First-principles data

compound; space group; method; net spin moment [μ_B/atom]
NiAs-type PtPb; -; r2SCAN; 0.00
Al7Si4As7; P3m1; r2SCAN; 0.00
Ac₅AsP₄; P6₃/mmc; r2SCAN+rVV10; 0.00
PdGeTeO6; P312; r2SCAN; 0.00
CaY₄GaS₄; I4/m; r2SCAN; 0.00
AgAl₃; Pm3̄m; r2SCAN+rVV10; 0.00
Ag₃Pb₂Ge₃P₆; I4̄3m; r2SCAN; 0.00
monoclinic lutetium nickelate; -; r2SCAN+U; 0.20
Nb₁₄C₆NTe₇Se₇; P321; r2SCAN+rVV10; 0.00
CsK₄SbTe; P4/mmm; HSE06+D3; 0.00
Ag₁₉Te₂; P4̄m2; r2SCAN+rVV10; 0.00
Bi2Hf4N3; R-3m; r2SCAN; 0.00